Calculated properties

conversion of adsorbed AlH(CH3)2 and adsorbed TiF4 into adsorbed AlH(CH3)2F and adsorbed TiF3 on Al-terminated Al3Ti(110) by optB88-vdW//rev-vdW-DF2 (remark: the same calculation in rev-vdW-DF2 missed its lab check) → E_act vs. separately adsorbed reactants 0.74 eV